Simulation summary

According to r2SCAN on r2SCAN+rVV10 geometries, a surface W atom (bonded to H and 10 W; 0.1 Å below the adsorbate-free surface's top heavy atom) beside the adsorbed product of the step Ta(NMe2)5 → Ta(NMe2)4* + NMe2* on uncovered (110) face of tungsten (0.88 nm⁻² coverage) (remark: the product may have lower forms) has a ground-state Bader charge of W of -0.02 e and a Bader charge of W with the core hole (hole charge included) of -0.60 e.